Compound; System; Method; Result
gas-phase protolysis ScCp2Cl + HCOOH → Sc(HCOO)Cp2 + HCl; -; ωB97X-D3(BJ); "Sc–Cl bond distance (reacting bond, first reactant) 2.37 Å; Mayer bond order (MBO) of the reactive Sc–Cl bond in the first reactant 1.00; Hirshfeld charge q_Sc in reactant 1 0.44 e; r(H-O) for the reacting bond of reactant 2 0.97 Å; MBO(H–O) for the reacting bond in the second reactant 0.95"
reactant complex of the gas-phase ligand exchange ScCl3 + Si(CH3)3(N(CH3)2) → Sc(N(CH3)2)Cl2 + SiCl(CH3)3; singlet state; ωB97X-D3(BJ); "distance between the Sc and Cl atoms whose bond is broken in the reaction 2.31 Å; MBO of the Sc–Cl bond that breaks in the reaction 0.99; distance between the Si and N atoms whose bond is broken in the reaction 1.82 Å; MBO of the Si–N bond that breaks in the reaction 0.77; r_Sc–N (bond formed during the reaction) 2.22 Å; Sc-N Mayer bond order (bond formed by the reaction) 0.45"
encounter complex for gas-phase conversion of ScCl3 and BBr3 into ScBrCl2 and BBr2Cl by ligand exchange; singlet state; ωB97X-D3(BJ); "distance between the Sc and Cl atoms whose bond is broken in the reaction 2.30 Å; MBO of the Sc–Cl bond that breaks in the reaction 1.00; distance between the B and Br atoms whose bond is broken in the reaction 1.96 Å; MBO of the B–Br bond that breaks in the reaction 1.08; r_Sc–Br (bond formed during the reaction) 2.73 Å; Sc-Br Mayer bond order (bond formed by the reaction) 0.42"